Calculated properties

GeAsTe [#52] / r2SCAN and r2SCAN+rVV10 / highest polar longitudinal frequency 286 cm-1
KHoBeF6 [#11] / r²SCAN / highest polar longitudinal frequency 934 cm-1
Ca3MgSi2O8 [P21/c] / r²SCAN / highest polar longitudinal frequency 1075 cm-1
Sr2Ag2TeSF2 [#99] / r²SCAN / highest polar longitudinal frequency 359 cm-1
InTa7O19 [P-6c2] / r²SCAN / highest polar longitudinal frequency 996 cm-1
La3BiO7 [Cmcm] / r²SCAN / highest polar longitudinal frequency 658 cm-1
Magnéli phase tetravanadium heptoxide / PBEsol+U / highest polar longitudinal frequency 695 cm-1
gallium(III) sulfide (Ga2S3) [#44] / r²SCAN / highest polar longitudinal frequency 442 cm-1 [experiment: Ga2S3 (γ, F-43m): zone-centre LO phonon = 10.8 THz (298 K, infrared reflectivity)]